Simulation summary

With optB88-vdW//r2SCAN+rVV10, we obtain for the reaction RuCpEt(CO)2 → Ru(C5H5)Et(CO)* + CO* (RuCpEt(CO)2 = dicarbonyl(cyclopentadienyl)(ethyl)ruthenium) at a full inhibitor layer of acetylacetone (enol) (bound by Hacac → C5H7O2* + ½ H2; 3.4 per nm²), less one molecule per cell, on clean TiN(100) surface (slab cell with a surface area of 1.78 nm²) (remark: not checked against measurements; its electronic state is in doubt) a reaction energy before product desorption, relative to the separated reactants of 0.64 eV.
With ωB97M-V//r2SCAN+rVV10, we obtain for the reaction O-H* + Hf(NEtMe)4 → O-Hf(NEtMe)3* + HNEtMe (Hf(NEtMe)4 = tetrakis(ethylmethylamido)hafnium) on amorphous HfO2 with 6.7 OH per nm² (1.19 nm² cell) (remark: not checked against measurements; crowded by its periodic images; one patch of a glass that a learned potential made) an energy of the separated products relative to the separated reactants of -2.50 eV.